Computed values

Formula	Symmetry	Theory	Result
Rb2NaDyCl6	Fm-3m	r²SCAN+rVV10	volume 29.2 Å³/atom
Ga6Cu4Ca	P-6m2	r2SCAN	interband ε2 (3 eV) 13; interband ε2 (5 eV) 5.9
BeK3H5	I4/mcm	r2SCAN	electrons per atom (filled shells, K 3p) 6.0; band centre from the valence band top (filled shells, K 3p) -12.99 eV; electrons per atom (filled shells, H 1s) 1.3; band centre from the valence band top (filled shells, H 1s) -1.51 eV
MoNiSr2O6	I4/m	HSE06	computed least direct gap 3.45 eV
OsHfGe	P-62m	r2SCAN	resistivity times mean free path along worst axis 39.8 ×10⁻¹⁶ Ω m²
ZnAu3Cu4	Immm	r2SCAN	electrons per atom (filled shells, Cu 3d) 9.8; band centre from the Fermi level (filled shells, Cu 3d) -2.67 eV; electrons per atom (filled shells, Au 5d) 9.8; band centre from the Fermi level (filled shells, Au 5d) -5.08 eV; electrons per atom (filled shells, Zn 3d) 10; band centre from the Fermi level (filled shells, Zn 3d) -7.82 eV
C24H24Cu2N6O12	P-1	HSE06	sizes of the largest moments within atomic spheres (Cu) 0.75 μB
PdSr2Sb2	C2/m	HSE06	computed band gap with spin-orbit coupling 0.00 eV
TiTaMnCo	P4mm	r2SCAN	colour CIELAB (L*) 79; colour CIELAB (a*) 1; colour CIELAB (b*) -3; colour CIELAB (C*) 3
Tl2Pb3CeSe6	C2/m	r²SCAN+rVV10	field gradient Vzz (Tl) 2.30 ×10²¹ V/m²; field gradient's asymmetry (Tl) 0.81
Ir2Ni15Sc2	R-3m	r2SCAN	volume 12.2 Å³/atom
Cu2FeF6	P21/c	HSE06	computed band gap 1.48 eV
Na2ZnU2(C2O4)6·4H2O	P-1	r²SCAN+U	mean Bader charge (Na) 0.91 e; mean Bader charge (Zn) 1.45 e; mean Bader charge (U) 2.81 e; mean Bader charge (H) 0.64 e; mean Bader charge (C) 1.76 e; mean Bader charge (O) -1.25 e
CaIrZnAl	Amm2	r2SCAN	states at the Fermi level per eV per atom of its element (Ca 3d) 0.27; states at the Fermi level per eV per atom of its element (Ir 5d) 0.33; states at the Fermi level per eV per atom of its element (Zn 3d) 0.011; states at the Fermi level per eV per atom of its element (Al 3p) 0.50
CaB4Se7	Pmn21	r2SCAN	mean Bader basin volume (Ca) 16.0 Å³; mean Bader basin volume (B) 6.9 Å³; mean Bader basin volume (Se) 26.8 Å³
InPd6Fe	P4/mmm	r2SCAN	states at the Fermi level 0.58 per eV per atom